DFT results

formula & space group & case & method & result \\
\hline
Sc4SiS2 & Cmcm & (130) surface, ending in ScSi over 2 Sc & r2SCAN meta-GGA & perpendicular relaxation of the outermost silicon atoms away from the slab's central plane 0.06 Å; perpendicular relaxation of the outermost scandium atoms away from the slab's central plane -0.28 Å \\
cubic La2SrO4 & Fd-3m, No. 227 & (110) slab, terminated by half a plane of La, with O beneath & r2SCAN meta-GGA & perpendicular relaxation of the outermost lanthanum atoms away from the slab's central plane -0.02 Å \\
tetragonal Nb3P & P42/n, No. 86 & (110) slab, Nb-terminated, with Nb and Nb beneath & r2SCAN meta-GGA & perpendicular relaxation of the outermost niobium atoms away from the slab's central plane -0.24 Å \\
orthorhombic LaTiO3 & Pnma & (100) surface, ending in 2 O over La & r2SCAN meta-GGA & perpendicular relaxation of the outermost oxygen atoms away from the slab's central plane -0.23 Å \\
hexagonal Al3Ba10Ge7 & P63/mcm, No. 193 & (10-11) slab, AlGe-terminated, with Ba beneath & r2SCAN meta-GGA & perpendicular relaxation of the outermost aluminum atoms away from the slab's central plane -0.83 Å; perpendicular relaxation of the outermost germanium atoms away from the slab's central plane -0.59 Å \\
rhombohedral Ag4SrSb2 & R-3m, No. 166 & (0001) slab, Ag-terminated, with Ag and Sb beneath & r2SCAN meta-GGA & perpendicular relaxation of the outermost silver atoms away from the slab's central plane -0.43 Å \\
HfTe4 & P4/mcc & (101) surface, ending in Te over Te and Hf & r2SCAN+rVV10 & perpendicular relaxation of the outermost tellurium atoms away from the slab's central plane 1.09 Å \\
cubic Ga7Pd3 & Im-3m, No. 229 & (111) slab, Ga-terminated, with Pd3Ga3 beneath & r2SCAN meta-GGA & perpendicular relaxation of the outermost gallium atoms away from the slab's central plane -0.44 Å \\